DFT results

We ran B3LYP-D4/C-PCM on the first transition state in the aqueous cleavage of the B-O bond of B(OH)2-OSi(OH)3 (a cluster model of borosilicate glass) by H3PO4 (1 further explicit water, etchant at 1 mol/L, associative path; at this point: B-O forms) and found that its B(central)–O(leaving) bond length is 1.410 angstrom, its abs(ν_imag) is 177 cm⁻¹, its incipient B–O bond length is 1.844 angstrom and its angle between the incoming and leaving groups at the reaction center is 102 deg.